First-principles data

HfZr2Ni4P4 (#6)
functional: r²SCAN
interband ε2 (0.5 eV): 28
interband ε2 (0.75 eV): 30
interband ε2 (1 eV): 33
interband ε2 (1.25 eV): 25
interband ε2 (1.5 eV): 23
interband ε2 (2 eV): 19

CoGe2 (Cmce)
functional: r²SCAN
reflectance (450 nm): 48 %
reflectance (550 nm): 46 %
reflectance (633 nm): 42 %
reflectance (650 nm): 42 %

Hf3Pd2Si4 (#12)
functional: r²SCAN
states at the Fermi level: 0.35 per eV per atom

Nb2RhPt (#123)
functional: r²SCAN
permittivity at 633 nm (ε1): -3.9
permittivity at 633 nm (ε2): 37

La3FeC3 (#63)
functional: r²SCAN
nearest neighbours (Fe–C): 1.81 Å
nearest neighbours (La–C): 2.54 Å

SrPd2As2 (P4/mmm)
functional: r²SCAN
mean interband ε2 from 800 to 2500 nm: 24

CsRb2YCl6 (#14)
functional: r2SCAN+rVV10
volume: 34 Å³ per atom

CsMn2O4 (Pmmn)
functional: HSE06
calculated least direct gap: 2.28 eV